First-principles data

Y4CuZn2Ga (R-3m); DFT (PBEsol); mean density of states in a window of roughly ±0.2 eV centred on E$_F$: 0.963 states/eV per atom; Hill-averaged shear modulus G$_H$: 34.93 GPa; Hill-averaged Young's modulus: 89.96 GPa; elastic stiffness constant C$_{11}$: 123.5 GPa; elastic stiffness constant C$_{12}$: 47.89 GPa; elastic stiffness constant C$_{13}$: 41.18 GPa
MoNiSi (Pnma), (100) surface, 8.9 Å film; MVS; mean density of states in a window of roughly ±0.2 eV centred on E$_F$: 0.567 states/eV per atom
BaAg$_2$BSe$_4$ (100) surface (#121), t$_{film}$ = 13.6 Å; HSE06 hybrid DFT; mean density of states in a window of roughly ±0.2 eV centred on E$_F$: 0.295 states/eV per atom
Ti$_4$Mo (101) surface (#87), t$_{film}$ = 8.7 Å; SCAN+rVV10; mean density of states in a window of roughly ±0.2 eV centred on E$_F$: 1.276 states/eV per atom
ErZn$_2$ (#74); r2SCAN meta-GGA; mean density of states in a window of roughly ±0.2 eV centred on E$_F$: 1.326 states/eV per atom; DOS spin polarization near E$_F$: -60.91 %; maximum spin magnetic moment on a single atom: 2.784 μ_B
Ta$_2$Mo$_3$ (0001) surface (#166), t$_{film}$ = 18.5 Å; r2SCAN+SOC; mean density of states in a window of roughly ±0.2 eV centred on E$_F$: 0.664 states/eV per atom
AlSb (010) surface (#8), t$_{film}$ = 8.0 Å; WC (remark: doubtful); mean density of states in a window of roughly ±0.2 eV centred on E$_F$: 0.177 states/eV per atom
Co$_5$Pt$_2$ (100) surface (#12), t$_{film}$ = 8.0 Å; DFT (PBEsol); mean density of states in a window of roughly ±0.2 eV centred on E$_F$: 1.160 states/eV per atom; maximum spin magnetic moment on a single atom: 2.006 μ_B
YFeCrSi2 (I-4m2), (100) surface, 5.8 Å film; TASK; mean density of states in a window of roughly ±0.2 eV centred on E$_F$: 0.537 states/eV per atom; DOS spin polarization near E$_F$: 2.38 %; maximum spin magnetic moment on a single atom: 3.695 μ_B
ThSb, film, in (110) orientation,, around 11 angstroms thick, outermost thorium swapped out for lanthanum; HISS; mean density of states in a window of roughly ±0.2 eV centred on E$_F$: 0.575 states/eV per atom
Sc$_4$AsSe$_3$ (#139); DFT (PBEsol); mean density of states in a window of roughly ±0.2 eV centred on E$_F$: 0.483 states/eV per atom
FePd$_2$Cu, film, in (100) orientation,, thickness ≈ 8 Å, indexed as {110} in the underlying tetragonal cell, Ag substituted for the outermost Cu; HSE06 hybrid DFT (remark: doubtful: the cells may be in different spin or electronic states, so their differences needn't come from the stated change); mean density of states in a window of roughly ±0.2 eV centred on E$_F$: 0.192 states/eV per atom; DOS spin polarization near E$_F$: 10.24 %; maximum spin magnetic moment on a single atom: 3.650 μ_B
Sc$_2$Cu$_2$Sn (#127); DFT-LDA; mean density of states in a window of roughly ±0.2 eV centred on E$_F$: 0.520 states/eV per atom
MnCo3Al2 (P4/mmm), (101) surface, 5.4 Å film; DFT (PBEsol); mean density of states in a window of roughly ±0.2 eV centred on E$_F$: 0.794 states/eV per atom; DOS spin polarization near E$_F$: -0.94 %; maximum spin magnetic moment on a single atom: 3.002 μ_B
Rb2AcOsO6 (Fm-3m); rMS-RPBEl; mean density of states in a window of roughly ±0.2 eV centred on E$_F$: 0.504 states/eV per atom
Ti$_2$ZnGe$_3$ (010) surface (#38), t$_{film}$ = 5.5 Å; HSE06 hybrid DFT (remark: doubtful: the cells may differ in a second way, such as a distortion that only some of them made, so their differences needn't come from the stated change); mean density of states in a window of roughly ±0.2 eV centred on E$_F$: 0.562 states/eV per atom
Sc$_2$CuSe (#63); rVV10; mean density of states in a window of roughly ±0.2 eV centred on E$_F$: 0.688 states/eV per atom
Cu5Ge (Cmmm), (100) surface, 7.3 Å film; r2SCAN-L; mean density of states in a window of roughly ±0.2 eV centred on E$_F$: 0.323 states/eV per atom
MoRh$_3$Al$_2$ (#123); HSE06 hybrid DFT; mean density of states in a window of roughly ±0.2 eV centred on E$_F$: 0.192 states/eV per atom
YCo$_4$Sn$_6$ (001) surface (#121), t$_{film}$ = 13.9 Å; DFT-LDA; mean density of states in a window of roughly ±0.2 eV centred on E$_F$: 0.649 states/eV per atom
Ge$_2$SnTe$_4$ (110) surface (#12), t$_{film}$ = 3.9 Å; MS1 (remark: doubtful); mean density of states in a window of roughly ±0.2 eV centred on E$_F$: 0.490 states/eV per atom
NiSn3 (P63/m), (0001) surface, 4.0 Å film; TM; mean density of states in a window of roughly ±0.2 eV centred on E$_F$: 1.128 states/eV per atom
Sc$_2$ZrIn, film, in (100) orientation,, thickness ≈ 13 Å, indexed as {110} in the underlying tetragonal cell, Ti substituted for the outermost Sc; HSE06 hybrid DFT; mean density of states in a window of roughly ±0.2 eV centred on E$_F$: 0.863 states/eV per atom
AgIn$_4$ (110) surface (#87), t$_{film}$ = 14.6 Å; HSE06 hybrid DFT (remark: doubtful: the k-mesh, or the interpolation on it, may be too coarse); mean density of states in a window of roughly ±0.2 eV centred on E$_F$: 0.404 states/eV per atom
Sc$_4$SbTe$_3$ (100) surface (#139), t$_{film}$ = 5.8 Å; DFT (PBEsol) (remark: doubtful); mean density of states in a window of roughly ±0.2 eV centred on E$_F$: 0.687 states/eV per atom
NpH$_2$ (111) surface (#225), t$_{film}$ = 5.9 Å; r2SCAN meta-GGA (remark: not the ground state); mean density of states in a window of roughly ±0.2 eV centred on E$_F$: 0.632 states/eV per atom; DOS spin polarization near E$_F$: 82.36 %; maximum spin magnetic moment on a single atom: 3.118 μ_B
In$_3$PAs$_2$ (10$\bar{1}$0) surface (#164), t$_{film}$ = 3.4 Å; HISS (remark: doubtful); mean density of states in a window of roughly ±0.2 eV centred on E$_F$: 0.423 states/eV per atom
TiNbMo4Ru2 (R-3m), (11-20) surface, 11.0 Å film; r2SCAN meta-GGA; mean density of states in a window of roughly ±0.2 eV centred on E$_F$: 0.980 states/eV per atom
Mg2Y (I41/amd), (001) surface, 6.9 Å film; r2SCAN+D3(BJ)-ATM+SOC; mean density of states in a window of roughly ±0.2 eV centred on E$_F$: 0.766 states/eV per atom
CaMgAu$_2$ (11$\bar{2}$0) surface (#166), t$_{film}$ = 7.0 Å; r2SCAN+SOC; mean density of states in a window of roughly ±0.2 eV centred on E$_F$: 0.395 states/eV per atom
La$_2$Pd$_2$Sn (101) surface (#127), t$_{film}$ = 12.2 Å; r2SCAN meta-GGA; mean density of states in a window of roughly ±0.2 eV centred on E$_F$: 0.586 states/eV per atom
BaIr$_2$Sn$_2$ (101) surface (#139), t$_{film}$ = 8.3 Å; DFT (PBEsol); mean density of states in a window of roughly ±0.2 eV centred on E$_F$: 0.467 states/eV per atom